Computed values

At the DD-PBE0 on HSE06 geometries level, a substitutional tin impurity at the hafnium site next to the lithium interstitial in monoclinic HfO2 in P21/c (0 charge state, S = 1/2, symmetry close to C1) (remark: this charge is never the stable one) shows a total hafnium spin population of 0.07 electrons, a total lithium spin population of 0.02 electrons, a total oxygen spin population of 0.52 electrons and a total tin spin population of 0.39 electrons.